| Crystal | Space group | Functional | Result |
|---|---|---|---|
| monoclinic NiCr2O7 | P21, monoclinic | r²SCAN+U | net magnetic moment μ 0.00 Bohr magnetons per atom |
| monoclinic WMoO6 | P21/c, monoclinic | r²SCAN+U | D_calc 5.86 g/cc; formation energy with respect to competing phases 3 meV per atom |